{"formula": "orthorhombic TiO(SO₄)", "sg": "Pnma", "case": "(001) slab, outermost layer O, subsurface Ti", "xc": "r²SCAN", "surface energy [J/m2]": 1.1}
{"formula": "MnP-type PdGe", "sg": "Pnma", "case": "neutral Ge-site vacancy (VGe), Ge-rich", "xc": "r²SCAN", "unrelaxed formation energy [eV]": 1.31, "change of net moment [μB]": 0.0}
{"formula": "RhBO3", "sg": "R-3c", "xc": "r²SCAN", "volume [Å³/atom]": 9}
{"formula": "(210)-oriented rock salt SrO surface", "case": "outermost layer half a plane of SrO, subsurface SrO, from the bulk band edges", "xc": "HSE", "ionization energy [eV]": 4.5}
{"formula": "chalcopyrite ZnSnN2", "sg": "I-42d", "case": "(101) surface, ending in half a plane of N over Zn, N and Sn", "xc": "r²SCAN", "tensile surface stress averaged over directions [N/m]": 0.4}
{"formula": "(0001)-oriented rhombohedral Cr₂S₃ surface", "case": "outermost layer half a plane of Cr, subsurface 3 S, from the bulk band edges", "xc": "r²SCAN", "electron affinity [eV]": 4.3}
{"formula": "(100)-oriented cubic Cs₃Co(NO₂)₆ surface", "sg": "Fm-3", "case": "outermost layer half a plane of Cs, subsurface 2 O, from the bulk band edges", "xc": "r2SCAN+U", "ionization energy [eV]": 5.7}
{"formula": "(111)-oriented orthorhombic MgB₂C₂ surface", "sg": "Cmce", "case": "outermost layer B, subsurface C, B, C and BC, from the bulk band edges", "xc": "HSE", "ionization energy [eV]": 5.1}
{"formula": "CaAlO(BO3)", "sg": "Ccc2", "case": "interstitial H, in the growth that favours it most", "xc": "r2SCAN with HSE06 band edges", "formation energy with Fermi level in mid gap [eV]": 1.32}
{"formula": "Gd2S3-type Y2O3", "sg": "Pnma", "case": "Mg on Y's site, site 4c at 0.18 0.25 0.2", "xc": "DD-RSH-CAM", "transition level above valence band (+1/-1) [eV]": 1.56, "transition level below conduction band (+1/-1) [eV]": 3.82}
{"formula": "tetragonal Cd₂SnSiP₄", "sg": "I-4", "case": "Al atom occupying a Si lattice site (AlSi)", "xc": "r2SCAN with HSE06 band edges", "transition level above valence band (+1/-1) [eV]": 0.21, "transition level below conduction band (+1/-1) [eV]": 1.75}
{"formula": "(001)-oriented tetragonal SmRh₂B₂C surface", "sg": "I4/mmm", "case": "outermost layer B, subsurface 2 Rh", "xc": "r²SCAN", "work function [eV]": 5.6}
{"formula": "(001)-oriented triclinic CsPO₂S surface", "sg": "P-1", "case": "outermost layer S, subsurface Cs, from the bulk band edges", "xc": "HSE", "ionization energy [eV]": 6.3}
{"formula": "trigonal Zn₂SeS", "sg": "P3m1", "case": "S-on-Zn antisite defect (SZn), site 1b at 1/3 2/3 0.48", "xc": "r2SCAN with HSE06 band edges", "remark": "further charges may be stable", "transition level above valence band (-1/-2) [eV]": 1.89, "transition level below conduction band (-1/-2) [eV]": 0.77}
{"formula": "(100)-oriented orthorhombic CaMg₄Ag surface", "sg": "Pmma", "case": "outermost layer half a plane of Mg, subsurface Mg and Mg", "xc": "r²SCAN", "work function [eV]": 3.5}
{"formula": "(010)-oriented orthorhombic NbRh₂ surface", "sg": "Cmmm", "case": "outermost layer Rh, subsurface Nb", "xc": "r²SCAN", "surface energy [J/m2]": 2.7}
{"formula": "Hf₀.₃₆₇Zr₀.₆₃₃S₃", "sg": "P2₁/m", "case": "disordered solid solution", "xc": "HSE", "gaps to the conduction edge at other points (Γ) [eV]": 2.01, "gaps to the conduction edge at other points (zone-boundary point k = (0.5, 0, 0)) [eV]": 2.44}
{"formula": "monoclinic YCo₃O₆", "sg": "C2/m", "case": "O-site vacancy (VO), site 8j at 0.23 0.33 0.69, in equilibrium with the phases into which the crystal would decompose", "xc": "r2SCAN with HSE06 band edges", "formation energy with Fermi level in mid gap [eV]": 3.17}
{"formula": "(001)-oriented orthorhombic La₂NiRhZn₄ surface", "sg": "Amm2", "case": "outermost layer La, subsurface 2 Zn and Rh", "xc": "r²SCAN", "work function [eV]": 2.6}
{"formula": "Sr2MnO4", "sg": "I4/mmm", "case": "(100) surface, ending in Sr2MnO4 over Sr2MnO4", "xc": "r2SCAN+U", "moment within spheres of topmost atoms (Mn) [μB]": 3.15}
{"formula": "(110)-oriented cubic ScRh₃B surface", "sg": "Pm-3m", "case": "outermost layer half a plane of Rh, subsurface ScRhB", "xc": "r²SCAN", "outer atoms move out from slab middle (Rh) [Å]": -0.19}
{"formula": "ZrSiO4", "sg": "I41/amd", "case": "P on Si's site next to interstitial H", "xc": "PBE0", "transition level above valence band (+2/0) [eV]": 4.66, "transition level above valence band (0/-2) [eV]": 6.22}
{"formula": "(001)-oriented anti-ThCr2Si2-type Gd₂BiO₂ surface", "case": "outermost layer Bi, subsurface Gd", "xc": "r²SCAN", "work function [eV]": 5.0}
{"formula": "alpha-Al2O3", "sg": "R-3c", "case": "F on O's site next to F on O's site", "xc": "HSE", "transition level above valence band (+2/0) [eV]": 6.60, "transition level below conduction band (+2/0) [eV]": 1.51, "transition level above valence band (0/-2) [eV]": 7.74, "transition level below conduction band (0/-2) [eV]": 0.36}
{"formula": "YScO2Se", "sg": "P21/m", "case": "Se vacancy, in the growth that favours it most", "xc": "r2SCAN with HSE06 band edges", "remark": "further charges may be stable", "formation energy with Fermi level in mid gap [eV]": 1.61}
{"formula": "Ce3In", "sg": "Pm-3m", "case": "Ce and In on each other's sites, charge: 0", "xc": "r²SCAN", "energy to exchange two nearby atoms [eV]": 1.73}
{"formula": "orthorhombic RbHfF₅", "sg": "Cmce", "case": "Al atom occupying a Hf lattice site (AlHf)", "xc": "DD-RSH-CAM", "transition level above valence band (0/-1) [eV]": 4.26, "transition level below conduction band (0/-1) [eV]": 8.94}
{"formula": "(001)-oriented monoclinic SrAl₂O₄ surface", "sg": "P2₁", "case": "outermost layer SrO, subsurface SrO, from the bulk band edges", "xc": "r²SCAN", "ionization energy [eV]": 5.8}
{"formula": "(10-11)-oriented rhombohedral Ba₃CaRuO₆ surface", "sg": "R-3c", "case": "outermost layer Ba, subsurface O, from the bulk band edges", "xc": "HSE", "electron affinity [eV]": 1.4}
{"formula": "Ni21Sn2P1.333B4.667", "sg": "Fm-3m", "case": "random alloy", "xc": "r²SCAN", "mean sizes of spin moments in atomic spheres (Ni) [μB]": 0.06}
{"formula": "tetragonal BeZnGe₂As₄", "sg": "I-42m", "xc": "r2SCAN with HSE06 band edges", "p type limit above valence band [eV]": -0.31, "n type limit below conduction band [eV]": -0.56}
{"formula": "(100)-oriented orthorhombic Y₅ScIn₆ surface", "sg": "Immm", "case": "outermost layer Y₅ScIn₆, subsurface Y₅ScIn₆", "xc": "r²SCAN", "work function [eV]": 3.6}